Simulation summary

glassy Si₀.₅₉K₀.₃P₀.₁₁O₁.₆₀₅ by r2SCAN with HSE06's shift (remark: a learned potential made the glass) => theoretical optical band gap (Tauc) 6.43 eV, refractive index at 633 nm 1.467
glassy Si₀.₃C₀.₃₉N₀.₃₁ (2.971 g/cc) by r2SCAN+rVV10 (remark: a learned potential made the glass) => elastic modulus 280 GPa, average atomic coordination 3.43, average nearest-neighbor bond length 1.682 Å, ΔEf -0.262 eV/atom, calculated pressure 3.2 GPa
glassy B₀.₃₉La₀.₃Si₀.₂₆P₀.₀₅O₁.₆₈ by r²SCAN (remark: a learned potential made the glass) => static relative permittivity 10.1
amorphous As45S50Se5 by r²SCAN (remark: a learned potential made the glass) => static relative permittivity 9.21
amorphous C56B25N10Si9 at 3.165 g/cm³ by r²SCAN (remark: a learned potential made the glass) => static relative permittivity 14.1
amorphous Ge38Sb16Te34Se12 by r2SCAN+rVV10 (remark: a learned potential made the glass) => density (d) 5.524 g/cm3, elastic modulus 30.0 GPa, average atomic coordination 2.99, average nearest-neighbor bond length 2.674 Å, ΔEf 0.0217 eV/atom
amorphous As40Ga10S50 by a learned potential => mass per unit volume 3.394 g/cm3, atomic number density 38.58 atoms/nm³, average coordination number Z 2.646
amorphous Sb40P9Se51 by r²SCAN (remark: a learned potential made the glass) => static relative permittivity 27.8
glassy Al₀.₅₆Y₀.₃₆Si₀.₀₈O₁.₅₄ by r²SCAN (remark: a learned potential made the glass) => formation energy E_f -3.357 eV/atom
amorphous Ge11Si6Te55Se28 by r2SCAN with HSE06's shift (remark: a learned potential made the glass) => refractive index at 1550 nm 3.903
amorphous Si76Y24 oxynitride with 25% N by r²SCAN (remark: a learned potential made the glass) => static relative permittivity 8.50
amorphous Si66Ti25Sr9 oxide by r2SCAN+rVV10 (remark: a learned potential made the glass) => density (d) 2.772 g/cm3, elastic modulus 67.6 GPa, average cation coordination number 4.43, average nearest-neighbor bond length 1.819 Å, ΔEf -3.08 eV/atom
glassy La₀.₇₈Hf₀.₁₄Zr₀.₀₈O₁.₆₁ by r2SCAN with HSE06's shift (remark: a learned potential made the glass) => theoretical optical band gap (Tauc) 5.07 eV, refractive index at 633 nm 2.083
glassy Si₀.₉₄Sr₀.₀₆OxNy (N/(N+O) = 0.7) by r2SCAN+rVV10 (remark: a learned potential made the glass) => density (d) 2.959 g/cm3, elastic modulus 177 GPa, average cation coordination number 4.21, average nearest-neighbor bond length 1.826 Å, ΔEf -1.59 eV/atom
glassy H₀.₅C₀.₃₃Si₀.₁₇ (2.087 g/cc) by r²SCAN (remark: a learned potential made the glass) => static relative permittivity 5.51
glassy Zn₀.₇₇Ge₀.₁₃W₀.₁O₁.₃₃ by r2SCAN with HSE06's shift (remark: a learned potential made the glass) => refractive index at 633 nm 1.972
glassy Ag₅Sb₄₅Se₅₀ by r2SCAN with HSE06's shift (remark: a learned potential made the glass) => refractive index at 1550 nm 3.773
glassy Ta₀.₇₈Nb₀.₁₇Al₀.₀₅O₂.₄₅ by r2SCAN+rVV10 (remark: a learned potential made the glass) => density (d) 6.713 g/cm3, elastic modulus 86.6 GPa, average cation coordination number 5.48, average nearest-neighbor bond length 1.943 Å, ΔEf -3.00 eV/atom
amorphous Si69Ti25B6 oxide by r2SCAN with HSE06's shift (remark: a learned potential made the glass) => theoretical optical band gap (Tauc) 4.79 eV, refractive index at 633 nm 1.650
glassy Ge₁₉S₇₃Sb₈ by a learned potential => mass per unit volume 2.672 g/cm3, atomic number density 34.28 atoms/nm³, average coordination number Z 2.481
amorphous Zn60W20Ge11In9 oxide by r2SCAN with HSE06's shift (remark: a learned potential made the glass) => theoretical optical band gap (Tauc) 3.68 eV, refractive index at 633 nm 1.994
glassy Hf₀.₇₇La₀.₁₈Ba₀.₀₅O₁.₈₆ by r2SCAN with HSE06's shift (remark: a learned potential made the glass) => theoretical optical band gap (Tauc) 5.43 eV, refractive index at 633 nm 2.053
glassy Si₀.₅₇Al₀.₂₇Zn₀.₁₆O₁.₇₀₅ by r2SCAN with HSE06's shift (remark: a learned potential made the glass) => theoretical optical band gap (Tauc) 5.63 eV, refractive index at 633 nm 1.571
glassy Ge₁₆S₁₈Sb₄₅Se₂₁ by r2SCAN with HSE06's shift (remark: a learned potential made the glass) => refractive index at 1550 nm 4.440
glassy Hf₀.₄₉Ta₀.₃₂Y₀.₁₉O₂.₀₆₅ by r²SCAN (remark: a learned potential made the glass) => static relative permittivity 19.3
glassy Ge₁₆Se₈₄ by r2SCAN+rVV10 (remark: a learned potential made the glass) => density (d) 4.188 g/cm3, elastic modulus 12.2 GPa, average atomic coordination 2.32, average nearest-neighbor bond length 2.371 Å, ΔEf -0.0578 eV/atom
glassy SiOxNy (N/(N+O) = 0.12) by r²SCAN (remark: a learned potential made the glass) => static relative permittivity 4.41
glassy S₅Sb₄₁Se₂₃Te₃₁ by r²SCAN (remark: a learned potential made the glass) => static relative permittivity 39.7
glassy B₃₇Si₈W₅₅ by r²SCAN (remark: a learned potential made the glass) => density (d) 14.62 g/cm3, average atomic coordination 11.0, average nearest-neighbor bond length 2.571 Å, ΔEf 0.0434 eV/atom
glassy Ge₄₁Se₅₉ by r2SCAN with HSE06's shift (remark: a learned potential made the glass; this method failed a lab check: Tauc gap, between like materials) => theoretical optical band gap (Tauc) 1.26 eV
glassy As₁₉Ge₃₆S₄₅ by HSE06 (remark: a learned potential made the glass) => theoretical Eg excluding tail states 2.16 eV
amorphous Si50Ti25La16Sr9 oxide by r2SCAN+rVV10 (remark: a learned potential made the glass) => density (d) 3.662 g/cm3, elastic modulus 79.4 GPa, average cation coordination number 5.16, average nearest-neighbor bond length 2.032 Å, ΔEf -3.22 eV/atom